Calculated properties

formula	space group	system	functional	ionization potential (IP) [eV]
ordered Sn0.5Ge0.5Sb2Te4	-	two-dimensional (2D) nanosheet	PBEsol	4.69
ordered Ge0.4Si0.6(110)	C2/c	slab thickness 14.0 Å, H-passivated	PBEsol	4.59
ordered Hf0.6Ti0.4S0.8Se1.2	-	two-dimensional (2D) nanosheet	PBEsol	5.53
Pb2SO4F2	C2/c	(001) surface, 4.1 Å film	PBEsol	6.43
HfSn2F8	C2/m	two-dimensional (2D) nanosheet, 2-layer slab	r2SCAN+rVV10	6.77
AlSiO3	-	film with its surfaces parallel to the (10-10) planes, about 8 Å thick, orientation given in the ordered crystal's axes, with sulfur in place of the outermost oxygen	mBEEF	6.18
ErTlSe2	R-3m	(11-20) surface, 4.1 Å film	PBEsol	5.28
ordered Si0.5Ge0.5O2(010)	Cmmm	12.3-Å-thick slab	HSE06@PBE	9.13
Pb2CdSeTe2	P3m1	(11-20) surface, 6.6 Å film	PBEsol	4.74
TiAg2MgSe4(100)	I-4	8.9-Å-thick slab	r²SCAN	6.20
HgZnO2	R-3m	(10-10) surface, 5.5 Å film	r²SCAN	5.20
HfSSe	C2/c	two-dimensional (2D) nanosheet, thickness 1 layer	r²SCAN	6.21
Tl2BeSiTe4	-	film with its surfaces parallel to the (100) planes, about 8 Å thick, orientation given in the ordered crystal's axes, with selenium in place of the outermost tellurium	HSE06	6.16
SnGe2(100)	C2/m	slab thickness 9.0 Å, H-passivated	WC	4.63
ordered HfS1.6Se0.4	C2/m	two-dimensional (2D) nanosheet, thickness 1 layer	HISS	7.11
Na2AgCl3	I4/mmm	(100) surface, 7.8 Å film	AM05	5.11